Computed values

TaNbMo [Imma] by vdW-DF-C09 (remark: doubtful: it includes the strain energy of another functional's geometry) -> ΔHf 0.1 eV/atom
HgAl2Se4 [P-42m] by DFT-r2SCAN -> ΔHf -0.8 eV/atom
Ba6SSe3Te2 [C2/m] by AM05 (remark: doubtful: it includes the strain energy of another functional's geometry) -> ΔHf -1.9 eV/atom
V2Pd [Fmmm] by DFT-HSE06 (remark: doubtful: it includes the strain energy of another functional's geometry) -> ΔHf -0.2 eV/atom
CsKPt3Se4 [Fmm2] by BEEF-vdW -> ΔHf -0.7 eV/atom
palladium monosilicide (PdSi) [Cmcm] by DFT-PBEsol -> ΔHf -0.5 eV/atom; vs experimental value: PdSi (Pnma): formation enthalpy = -54 kJ/mol
SbInSe2 [Cm] by DFT-PBEsol (remark: doubtful: it relaxed to a cell whose proportions differ from the given one's by over 8%) -> ΔHf -0.3 eV/atom
PbSiC3 [R-3m] by optB88-vdW (remark: doubtful: it includes the strain energy of another functional's geometry) -> ΔHf 1.0 eV/atom
CaTaNbO6 [Cm] by AM05 -> ΔHf -3.0 eV/atom
CsKCd2OSe2 [Cm] by DFT (LDA) -> ΔHf -1.1 eV/atom
ordered Sn0.25Si0.75 [Pmn2_1] by vdW-DF3-opt2 -> ΔHf 0.1 eV/atom
Ca2AgAu [Amm2] by PET-OMAD-S (machine-learned potential) -> ΔHf -0.5 eV/atom